Calculated properties

wurtzite CdSe (No. 186), Mo substitutional on Cd; r²SCAN+rVV10; dNN(Mo–Se) at q = +2 2.45 angstrom; Δr(Mo) from the lattice site, q = +2 0.02 angstrom; dNN(Mo–Se) at q = +1 2.51 angstrom; Δr(Mo) from the lattice site, q = +1 0.13 angstrom; dNN(Mo–Se) at q = 0 2.58 angstrom; Δr(Mo) from the lattice site, q = 0 0.07 angstrom